First-principles data

Formula	Case	Theory	Remark	O 1s binding energy shift in the initial-state approximation, relative to the O mean in the pristine film [eV]	O 1s BE shift (initial state only, same atom, defective minus pristine) [eV]
InGaZnO$_{4}$ in the amorphous state	O atom (bonded to 1 In and 2 Zn; 3.14 Å from the defect) at an O vacancy (charge +2; the missing O was bonded to 2 In, 1 Ga and 1 Zn; nearest metals In at 2.3 Å, In at 2.3 Å, Zn at 2.5 Å, Ga at 2.9 Å and Ga at 3.2 Å)	r²SCAN	not checked against measurements; a learned potential made the glass; without the cell's charged background, about 0.2 eV higher per unit of positive charge; with the core hole its sign may differ	-0.63	0.13